When Ag2InBSe4 [I-4] is calculated with GGA-PBEsol, the hole conductivity effective mass (directional harmonic mean) is 0.611 m₀, the Hill-averaged shear modulus GH is 16.09 GPa, the VRH Young's modulus is 44.62 GPa, the c11 is 85.13 GPa and the c12 is 57.21 GPa.
We ran r2SCAN+D3(BJ) on FrScTe2 [P63/mmc, #194] and found that its hole conductivity effective mass (directional harmonic mean) is 0.376 m₀.
We ran HLE17 on NaPSe3 [C2/m] and found that its hole conductivity effective mass (directional harmonic mean) is 0.985 m₀.
When AgCsMgTe2 [I-4m2, #119] is calculated with TASK (remark: doubtful), the hole conductivity effective mass (directional harmonic mean) is 0.652 m₀.
We ran GGA-PBEsol on Li2O [Fm-3m, #225] and found that its hole conductivity effective mass (directional harmonic mean) is 1.336 m₀.
When Ag2HgS4Sn [I-42m, #121] is calculated with r²SCAN, the hole conductivity effective mass (directional harmonic mean) is 0.178 m₀ and the max. Γ phonon freq. (computed cell) is 334.5 cm^-1.
When BeCsP [P63/mmc, #194] is calculated with TPSS, the hole conductivity effective mass (directional harmonic mean) is 0.432 m₀.
When SnSiSe3 [P21/c] is calculated with mTASK, the hole conductivity effective mass (directional harmonic mean) is 0.826 m₀.
We ran r²SCAN on Ag2AlO4Sc [P-6m2, #187] (SL with (m, n) = (2, 2)) (remark: doubtful) and found that its hole conductivity effective mass (directional harmonic mean) is 1.564 m₀.
We ran WC on CaMo2O8Sr [I-4, #82] and found that its hole conductivity effective mass (directional harmonic mean) is 2.339 m₀.
When In2Al5Sb7 [I-4m2] is calculated with rMS-RPBEl, the hole conductivity effective mass (directional harmonic mean) is 0.167 m₀.
We ran v2-sregTM on CuNa2RbS2 [I4/mmm, #139] (remark: doubtful) and found that its hole conductivity effective mass (directional harmonic mean) is 1.657 m₀.